Simulation summary

DFT (r2SCAN) run on CdZnSe2 (Pmn21) finished: Voigt–Reuss–Hill shear modulus = 21.57 GPa, Young's modulus (Voigt–Reuss–Hill average) = 57.57 GPa, isotropic Poisson ratio (VRH) = 0.334, longitudinal wave velocity of the polycrystalline aggregate = 3.979 km s⁻¹, v_t (polycrystal) = 1.986 km s⁻¹, Debye characteristic temperature from elastic data = 225.4 K
DFT (PBEsol) run on sodium strontium orthoborate (C2/m) finished: Voigt–Reuss–Hill shear modulus = 36.10 GPa, Young's modulus (Voigt–Reuss–Hill average) = 94.00 GPa, isotropic Poisson ratio (VRH) = 0.302, longitudinal wave velocity of the polycrystalline aggregate = 5.735 km s⁻¹, v_t (polycrystal) = 3.054 km s⁻¹, Debye characteristic temperature from elastic data = 442.3 K
SevenNet-l3i5 (machine-learned potential) run on CuNiZrSi₂ (I-4m2) finished: Voigt–Reuss–Hill shear modulus = 53.80 GPa, Young's modulus (Voigt–Reuss–Hill average) = 145.2 GPa, C11 = 207.6 GPa, C12 = 124.4 GPa, C13 = 135.3 GPa, C33 = 253.8 GPa
MACE-MPA-0 (machine-learned potential) run on Al₂Co₃Si (P4/mmm) finished: Voigt–Reuss–Hill shear modulus = 102.7 GPa, Young's modulus (Voigt–Reuss–Hill average) = 263.9 GPa, C11 = 307.0 GPa, C12 = 160.6 GPa, C13 = 159.2 GPa, C33 = 268.7 GPa